Calculated properties

cubic dysprosium(III) oxide, C_O defect | r2SCAN | nearest-neighbour C–O distance, charge state +6 1.39 Å | carbon displacement from the lattice site in the +6 charge state 2.66 Å
PbZrO3 (lead zirconium oxide) (space group Pbam), C_i defect | DD-RSH-CAM (remark: this charge state isn't settled) | nearest-neighbour C–O distance, charge state +4 1.26 Å | nearest-neighbour C–O distance, charge state -2 1.43 Å